ordered Mg₀.₅Cd₀.₅O in R-3m, No. 166 by LDA+U -> calculated direct band gap 2.010 eV
ZrTaSnS₆ in P3m1, No. 156 by r²SCAN+D3(BJ) -> cell parameter a 3.565 Å, c-axis lattice parameter 17.67 Å, volumetric mass density 4.980 g/cc, avg. NN distance rNN 2.530 Å, shortest Ta–neighbor distance in the first coordination shell 2.505 Å, longest Ta–X distance (X = first-shell neighbor) 2.506 Å